Compound	Case	Functional	Greatest force pulling the GeH back [eV/Å]	Rise of the GeH at the greatest force [Å]	Angle of its flight from the normal (as the GeH comes clear) [degrees]	Kinetic energy of its lateral motion (as the GeH comes clear) [eV]	Kinetic energy of its rotation and vibration (as the GeH comes clear) [eV]	Kinetic energy of the slab (as the GeH comes clear) [eV]
(2×1)-reconstructed Si0.5Ge0.5(100) surface with every dimer atom capped by a single H	recoil ejection of GeH from the surface, kick 25° from the outward normal at a random open azimuth to the group GeH as a whole, which has 2 Ge-Ge and 1 Ge-Si bonds to the surface and whose Ge lies 1.45 Å below the highest atom, 1.22 nm² cell at 0 K, one trajectory after a recoil of 8.49 eV	r2SCAN molecular dynamics	3.73	1	44	0.45	0.25	0.86